- barium zinc oxide Ba<sub>3</sub>ZnO<sub>4</sub> (#167): DFT-r2SCAN V/N 18.6 Å³/atom
- Ge5Te4Se (I4/mmm): r²SCAN+rVV10 modulus of elasticity in shear 45 GPa, elastic modulus (E) 105 GPa